DFT results

1. GeS, two-dimensional structure, under an in-plane biaxial strain of +0.5%: PBEsol (remark: without LO-TO splitting) ω_max(Γ) 332 cm^-1
2. ordered ZnSe0.5S0.5 [P-4m2], biaxially strained by -1% in the (001) plane: PBEsol softest optical mode frequency at q = 0 (negative if unstable) 71.09 cm^-1
3. ordered Hf0.5Ti0.5Si [P21/m], -2.4% strain applied along the [001] axis: PBEsol a 5.120 Å, length of lattice vector b 3.722 Å, unit-cell parameter c 6.513 Å, ρ 7.563 g/cm³, average nearest-neighbor distance ⟨d_NN⟩ 2.520 Å, shortest Ti–X distance (X in the first shell) 2.570 Å
4. Ni7Si4 [P-6m2], +1% biaxial strain in the (0001) plane: PBEsol volume per atom 11.3 Å^3/atom
5. bcc Fe [Im-3m], +2% biaxial strain in the (001) plane: revTPSS net spin moment 2.22 μB/atom [observed: unstrained Fe (Im-3m): saturation moment per atom 2.22 μB (ground state)]
6. PtTiSi [F-43m]: PBEsol volume per atom 16.1 Å^3/atom
7. RhCuAl4 [P4/mmm]: WC (remark: doubtful: it includes the strain energy of another functional's geometry) formation energy per atom -0.36 eV atom⁻¹
8. HfTaNb2C4 [P-6m2], -0.75% strain applied along the [0001] axis: PBE avg. transverse strain ε_T 0.138 %
9. Mn3PtO [P-4m2], -0.8% strain applied along the [110] axis: r²SCAN avg. transverse strain ε_T 0.254 %
10. Cd2SSe [P-4m2]: PBE formation energy per atom -0.62 eV atom⁻¹
11. beta-Y2Si2O7, biaxially strained by -0.8% in the (100) plane: PBE electron effective mass m* 0.53 m_0
12. CuScF4 [R-3m]: r²SCAN theoretical minimum direct energy gap 1.157 eV
13. NaCu7O4 [P2/m]: PBEsol theoretical E_gap 0.72 eV
14. CaY6Li [P-6m2]: PET-MAD-S 1.6 (machine-learned potential) volume per atom 32.6 Å^3/atom
15. GeSi2N4 [P21/m]: HSE06@PBE theoretical minimum direct energy gap 5.384 eV
16. RbTlBi2O4 [C2], +2% uniaxial strain along [100], other dimensions held: PBE theoretical E_gap 2.13 eV
17. InAl4BN6 [P3m1]: PBEsol electron effective mass m* 0.46 m_0
18. Zr4C3N [Pm-3m]: r²SCAN bulk elastic modulus 240 GPa
19. NiIBr, sheet, +4% biaxial strain in its plane: PBE theoretical E_gap 0.71 eV
20. ordered Sn0.25Si0.75O2 [C2]: SevenNet-0 (machine-learned potential) (remark: without LO-TO splitting) ω_max(Γ) 1143 cm^-1
21. Hf2TiCrN4 [P2/m]: r²SCAN formation energy per atom -1.58 eV atom⁻¹
22. W3GeSi5 [Fmm2], at a pressure of 2.5 GPa: PBEsol volume per atom 13.5 Å^3/atom
23. CdMnSe2 [P3m1], lattice fixed to that of CdZnSe2: PBE net spin moment 1.25 μB/atom
24. K2Na2OI2 [I4/mmm], biaxially strained by +3.6% in the (001) plane: PBEsol volume per atom 31.7 Å^3/atom